Crystal	Space group	System	Method	Remark	Result
adsorbate-free Cu (110) facet	-	O atom (in CO; bonded to C) of the adsorbed product of the step CoCp(CO)2 → Co(C5H5)(CO)* + CO*, surface coverage 0.93 nm⁻²	r2SCAN on r2SCAN+rVV10 geometries	the product may have lower forms	Bader charge of O (ground state) -1.13 e; Bader charge of O (with the core hole, counting its charge) -0.73 e; adsorbate's gain of Bader electrons with the core hole (which overstates the charge transfer) 1.05
monoclinic HfO2	P21/c	substitutional titanium on the hafnium site next to substitutional magnesium on the hafnium site, q = 0	r²SCAN	-	Bader charge of O (one atom 3.0 Å from the defect's centre, the lower in value of 2 sorts there) -1.38 e; Bader charge of O (one atom 3.0 Å from the defect's centre, the higher in value of 2 sorts there) -1.32 e; Bader charge of O (one atom 3.1 Å from the defect's centre) -0.77 e; Bader charge of O (one atom 3.2 Å from the defect's centre) -1.32 e; Bader charge of O (one atom 3.7 Å from the defect's centre) -1.29 e; Bader charge of O (one atom 3.9 Å from the defect's centre) -1.37 e